Simulation summary

1. SrSn2Te3 [P-3m1]: TM energy of formation -0.76 eV/atom
2. InGa6P5As2 [R3m]: r²SCAN volume 21.7 Å³/atom
3. SnSi5C6 [P3m1]: PET-OMat-S+D3(BJ) (machine-learned potential) elastic constant C44 136.6 GPa, Poisson's ratio (Hill average) 0.179, Vickers hardness (empirical estimate) 24.02 GPa, longitudinal speed of sound in a polycrystal 9.950 km/s, transverse speed of sound in a polycrystal 6.223 km/s, elastic Debye temperature 913.3 K
4. La6MoO12 [R-3], (10-10) in-plane biaxial strain of +1.5%: HSEsol theoretical smallest direct gap 3.747 eV